First-principles data

Within r²SCAN+U shifted to the HSE06 gap, triclinic Mn2(CO3)3 (manganese(III) carbonate) (P1, #1) is found to have a calculated blueshift of the absorption onset from the bandgap of 0.03 eV, an energy at which direct absorption first reaches 10 per micrometre of 2.45 eV, a coefficient of direct absorption for 589 nm light of 0.00 per μm and a η_max of an ideal 0.5 μm thick solar cell (direct transitions only) of 14.0 %.

monoclinic Br2 Pb3 Se2 (C2/m, #12) was studied in r²SCAN shifted to the HSE06 gap + spin-orbit coupling, where its calculated blueshift of the absorption onset from the bandgap equals 0.06 eV, its energy at which direct absorption first reaches 10 per micrometre equals 1.97 eV, its coefficient of direct absorption for 589 nm light equals 17 per μm and its η_max of an ideal 0.5 μm thick solar cell (direct transitions only) equals 31.3 %.

monoclinic Li1 Pb1 Rb1 Se2 (C2/m, #12) was studied in r²SCAN+rVV10 shifted to the HSE06 gap, where its calculated blueshift of the absorption onset from the bandgap equals 0.16 eV, its energy at which direct absorption first reaches 10 per micrometre equals 3.14 eV, its coefficient of direct absorption for 589 nm light equals 0.00 per μm and its η_max of an ideal 0.5 μm thick solar cell (direct transitions only) equals 15.9 %.

Sr2Bi2Se5 (P-3m1) was studied in r²SCAN+rVV10 shifted to the HSE06 gap, where its calculated blueshift of the absorption onset from the bandgap equals 0.61 eV, its energy at which direct absorption first reaches 10 per micrometre equals 2.37 eV, its coefficient of direct absorption for 589 nm light equals 2.6 per μm and its η_max of an ideal 0.5 μm thick solar cell (direct transitions only) equals 20.1 %.

Within r²SCAN+rVV10 shifted to the HSE06 gap, orthorhombic Br8 Li3 Os1 (C222, #21) is found to have a calculated blueshift of the absorption onset from the bandgap of 0.06 eV, an energy at which direct absorption first reaches 10 per micrometre of 1.28 eV, a coefficient of direct absorption for 589 nm light of 16 per μm and a η_max of an ideal 0.5 μm thick solar cell (direct transitions only) of 24.6 %.

Within r²SCAN shifted to the HSE06 gap, GdTbZn2As2O2 (P4mm) (remark: 4f levels left out) is found to have a calculated blueshift of the absorption onset from the bandgap of 0.59 eV, an energy at which direct absorption first reaches 10 per micrometre of 2.74 eV, a coefficient of direct absorption for 589 nm light of 0.21 per μm and a η_max of an ideal 0.5 μm thick solar cell (direct transitions only) of 13.3 %.

monoclinic Ca2 Cu2 S5 Th1 (C2/m, #12) was studied in r²SCAN shifted to the HSE06 gap, where its calculated blueshift of the absorption onset from the bandgap equals 0.19 eV, its energy at which direct absorption first reaches 10 per micrometre equals 3.31 eV, its coefficient of direct absorption for 589 nm light equals 1.7 per μm and its η_max of an ideal 0.5 μm thick solar cell (direct transitions only) equals 19.9 %.

RbKRuF6 (P312) was studied in r²SCAN shifted to the HSE06 gap, where its calculated blueshift of the absorption onset from the bandgap equals 0.08 eV, its energy at which direct absorption first reaches 10 per micrometre equals 6.41 eV, its coefficient of direct absorption for 589 nm light equals 0.00 per μm and its η_max of an ideal 0.5 μm thick solar cell (direct transitions only) equals 1.3 %.

Within r²SCAN+rVV10 shifted to the HSE06 gap, monoclinic Ba1 Cs1 Nb1 Se4 (P2_1/m, #11) is found to have a calculated blueshift of the absorption onset from the bandgap of 0.18 eV, an energy at which direct absorption first reaches 10 per micrometre of 2.99 eV, a coefficient of direct absorption for 589 nm light of 0.00 per μm and a η_max of an ideal 0.5 μm thick solar cell (direct transitions only) of 8.0 %.

Within r²SCAN shifted to the HSE06 gap, tetragonal Ba4 Cu1 O12 W2 Y1 (P4/mmm, #123) is found to have a calculated blueshift of the absorption onset from the bandgap of 1.02 eV, an energy at which direct absorption first reaches 10 per micrometre of 3.10 eV, a coefficient of direct absorption for 589 nm light of 0.0091 per μm and a η_max of an ideal 0.5 μm thick solar cell (direct transitions only) of 6.6 %.

Within r²SCAN+rVV10 shifted to the HSE06 gap, RaSrTe2 (R-3m) is found to have a calculated blueshift of the absorption onset from the bandgap of 0.52 eV, an energy at which direct absorption first reaches 10 per micrometre of 3.12 eV, a coefficient of direct absorption for 589 nm light of 0.00 per μm and a η_max of an ideal 0.5 μm thick solar cell (direct transitions only) of 4.1 %.

Within r²SCAN shifted to the HSE06 gap + spin-orbit coupling, monoclinic Ac1 Na2 Np1 O6 (P2_1/c, #14) is found to have a calculated blueshift of the absorption onset from the bandgap of 0.13 eV, an energy at which direct absorption first reaches 10 per micrometre of 4.13 eV, a coefficient of direct absorption for 589 nm light of 0.00 per μm and a η_max of an ideal 0.5 μm thick solar cell (direct transitions only) of 7.1 %.